DFT results

At the r²SCAN level, a Sr substitutional on Al (Sr_Al) in rhombohedral AlF3 (remark: this charge state isn't settled) shows a shortest Sr–F bond length, q = +2 of 2.19 angstrom, a displacement of Sr from the lattice site in charge state +2 of 0.92 angstrom, a shortest Sr–F bond length, q = 0 of 2.23 angstrom, a displacement of Sr from the lattice site in charge state 0 of 0.23 angstrom, a shortest Sr–F bond length, q = -1 of 2.24 angstrom and a displacement of Sr from the lattice site in charge state -1 of 0.03 angstrom.